Simulation summary

formula	symmetry	case	functional	remark	result
In3Se4	R-3m	-	r2SCAN+D3(BJ)	doubtful	density of states N(E) averaged over approximately E_F ± 0.4 eV 0.192 states/eV per atom
AlB2-type TiB2	P6/mmm	-	TPSS	-	density of states N(E) averaged over approximately E_F ± 0.4 eV 0.139 states/eV per atom
NbPtNi4	F-43m	-	r²SCAN	-	density of states N(E) averaged over approximately E_F ± 0.4 eV 0.830 states/eV per atom
Sr3ZrFe2O9	P-3m1	neutral Sr vacancy defect (VSr) (site 1 of 2), 45-atom cell	BEEF-vdW	-	density of states N(E) averaged over approximately E_F ± 0.4 eV 0.291 states/eV per atom; electron spin polarization in an energy window around E_F -10.99 %; net spin magnetisation per cell 20.15 μ_B; maximum spin magnetic moment on a single atom 2.720 μ_B
BaAg2Sn3	P6/mmm	neutral Ba vacancy, 36-atom cell	r2SCAN+SOC	-	density of states N(E) averaged over approximately E_F ± 0.4 eV 0.345 states/eV per atom
TiCuAl	Amm2	neutral Ti vacancy defect (VTi) (next to 5 Al, 7 Cu and 4 Ti), 36-atom cell	r²SCAN	-	density of states N(E) averaged over approximately E_F ± 0.4 eV 0.557 states/eV per atom; electron spin polarization in an energy window around E_F -1.98 %; net spin magnetisation per cell 12.67 μ_B; maximum spin magnetic moment on a single atom 1.133 μ_B
cubic Laves phase NbCo2	-	substitutional Hf impurity at the Co site (HfCo), 1 in 16	HSE12s	-	density of states N(E) averaged over approximately E_F ± 0.4 eV 0.726 states/eV per atom
Li5Cu	Amm2	-	r²SCAN	-	density of states N(E) averaged over approximately E_F ± 0.4 eV 0.377 states/eV per atom
Ti2Pt2NiCuAl2	P-4m2	substitutional Ga impurity at the Cu site (GaCu), 1 in 4	r²SCAN	-	density of states N(E) averaged over approximately E_F ± 0.4 eV 0.545 states/eV per atom
Nb2MoSe6	P-1	neutral antisite Nb on the Mo sublattice (NbMo), 36-atom cell	r2SCAN+D3(BJ)	-	density of states N(E) averaged over approximately E_F ± 0.4 eV 0.336 states/eV per atom
Nb3Mo3AgAl	R3	Re substituting for Mo, 16.7% Re	optB88-vdW	-	density of states N(E) averaged over approximately E_F ± 0.4 eV 0.979 states/eV per atom
BaZn2GeSi	I4mm	neutral antisite Si on the Zn sublattice (SiZn), 25-atom cell	GGA-PBEsol	-	density of states N(E) averaged over approximately E_F ± 0.4 eV 0.305 states/eV per atom
LaTi2Rh2	I4/mmm	-	GGA-PBEsol	-	density of states N(E) averaged over approximately E_F ± 0.4 eV 0.900 states/eV per atom
rhombohedral B13C2	-	substitutional O impurity at the B site (OB) (next to 5 B and 1 C), 1 in 52	BEEF-vdW	-	density of states N(E) averaged over approximately E_F ± 0.4 eV 0.135 states/eV per atom
Cu2ZnSnSe3Te	Cm	substitutional Au impurity at the Zn site (AuZn), 1 in 4	N12	-	density of states N(E) averaged over approximately E_F ± 0.4 eV 0.267 states/eV per atom
BaIrP	P213	substitutional B impurity at the P site (BP), 1 in 8	HISS	-	density of states N(E) averaged over approximately E_F ± 0.4 eV 0.350 states/eV per atom